| Crystal | Space group | Theory | Result |
|---|---|---|---|
| rhombohedral Bi₂Hf₅S₁₃ | R-3m | mBJ | calculated excess of the least direct gap over the band gap in mBJ 0.68 eV |
| Pb6Nb2S11 | P-3 | r2SCAN | calculated band gap 2.3 eV |
| monoclinic LaWN₃ | C2/c | r2SCAN | net moment 0.0 μB/atom |
| monoclinic Ca₂FeTiO₆ | P2₁/c | r2SCAN+U | energy of formation -2.8 eV/atom |
| AsCl2F7 | P1 | r2SCAN+D4 | volume 18 Å³/atom |
| CsLiSn2S5 | P1 | HSE06 | calculated band gap 2.5 eV |
| tetragonal ZrPbGeTe | P4/nmm | r2SCAN | shear modulus 18 GPa; Young's modulus 44 GPa |
| hexagonal MgAuIn | P-62m | r2SCAN | density 9.20 g/cm³; energy above competing phases -7 meV/atom; cohesive energy 2.93 eV/atom; states at Fermi level 0.30 per eV per atom |